We ran r²SCAN on the Cᵢ defect in 4H-SiC (total magnetic moment 0 μB for q = +2 and 1 μB for q = +1) (remark: from an extrapolated curve; such barriers missed their lab check, and real ones can be far lower) and found that its classical electron-capture energy barrier from the crossing of the configuration-coordinate curves, initial charge +2 is 1.54 eV.

When the Si_N defect in gallium nitride (GaN) (net magnetization 1 μB (q = +4), 0 μB (q = +3), metastable geometry for q = +4) is calculated with r²SCAN (remark: it has rearranged away from the named sites; one charge is never the lowest (negative U); the same atoms are lower as another defect; an unsure charge correction; from an extrapolated curve; such barriers missed their lab check, and real ones can be far lower), the classical electron-capture energy barrier from the crossing of the configuration-coordinate curves, initial charge +4 is 1.32 eV.